Computed values

hafnium triselenide [P21/m], +1.5% uniaxial strain parallel to [010] / HSE06+D3(BJ) / volume: 22 Å³/atom
Y3Cu [P4/mmm] / PET-OMat-S (machine-learned potential) / volume: 27 Å³/atom
GeH3Cl [Cmc21], at 1.5 GPa / evGW@r²SCAN / calculated minimum direct band gap: 8.590 eV
CdZnS2 [P3m1], under biaxial strain of +2% in the (0001) plane / DFT (PBEsol) (remark: without LO-TO splitting) / highest phonon wavenumber at q = 0 (without LO–TO splitting): 319 cm-1
Sr2ThCu2S5 [C2/m] / MACE-MPA-0 (machine-learned potential) (remark: without LO-TO splitting) / highest phonon wavenumber at q = 0 (without LO–TO splitting): 301 cm-1
Mg4SnGeO8 [P3m1] / MACE-MPA-0 (machine-learned potential) / volume: 12 Å³/atom
RuCuP [F-43m] / SOGGA / volume: 13 Å³/atom
Cs2CaMgF6 [Fm-3m] / hybrid DFT (HSE06) / calculated energy band gap: 9.5 eV
TaNbCu3Ag3 [P4mm] / DFT (PBEsol) / single-crystal elastic constant C33: 187.4 GPa / single-crystal elastic constant C44: 90.36 GPa / Voigt-Reuss-Hill Poisson ratio ν_VRH: 0.365 / polycrystalline longitudinal sound velocity: 4.602 km s⁻¹ / transverse wave speed cT in a polycrystalline solid: 2.123 km s⁻¹ / elastic-constant Debye temperature TD: 289.7 K
Fr2Se3 [Cmc21] / DD-r²SCANH / calculated energy band gap: 2.4 eV
NaCl-type silver iodide / PET-OMAD-S (machine-learned potential) / Voigt-Reuss-Hill Poisson ratio ν_VRH: 0.367 / polycrystalline longitudinal sound velocity: 2.850 km s⁻¹ / transverse wave speed cT in a polycrystalline solid: 1.305 km s⁻¹ / elastic-constant Debye temperature TD: 146.3 K; vs experiment: AgI (B3, F-43m): transverse speed of sound 0.86 km/s (polycrystal); AgI (phase not stated): longitudinal speed of sound 2.29 km/s (298 K); AgI (zinc-blende, F-43m): Debye temperature 130 K (approximate rounded value, literature scatter up to 20%); AgI (β, P63mc): Poisson's ratio 0.4
cubic double perovskite strontium aluminum niobate, under biaxial strain of +2% in the (111) plane / DFT (PBEsol) / lowest zone-centre optic mode frequency (negative when imaginary): -45.17 cm-1